Simulation summary

| Compound | Case | Method | Remark | Peak cross-section of the O K-edge absorption (1st of 4 peaks) [Mb] | Peak cross-section of the O K-edge absorption (2nd of 4 peaks) [Mb] | Peak cross-section of the O K-edge absorption (3rd of 4 peaks) [Mb] | Peak cross-section of the O K-edge absorption (4th of 4 peaks) [Mb] |
|---|---|---|---|---|---|---|---|
| amorphous InGaZnO4 | O atom (of a hydroxyl; neighbours In at 2.09 Å (which has 5 O), Zn at 2.09 Å (4 O), In at 2.27 Å (6 O); H at 1.001 Å; 1.0 Å from the defect) at interstitial H (charge +1; as a hydroxyl; nearest metals In at 2.4 Å, In at 2.7 Å, Zn at 2.8 Å, Ga at 2.8 Å and In at 2.9 Å), 1 eV broadening, energy scale calibrated to ZnO's measured peak | LAK with a full core hole on r2SCAN geometries | not checked against measurements; a learned potential made the glass | 1.07 | 1.06 | 0.58 | 0.38 |